Simulation summary

Task: estimate the r2SCAN meta-GGA result for MnFeS2 (Pmc21).
Answer: max. atomic moment 4.09 Bohr magnetons, saturation magnetisation μ_0M_s 0.14 T and energy change from FM to the most stable non-FM ordering -270 meV per magnetic atom

Task: estimate the r2SCAN meta-GGA result for CsFeZnAs2 (P4/nmm).
Answer: max. atomic moment 2.91 Bohr magnetons, saturation magnetisation μ_0M_s 0.00 T, magnitude of the spin polarization at the Fermi level 0.0 % and energy change from FM to the most stable non-FM ordering -381 meV per magnetic atom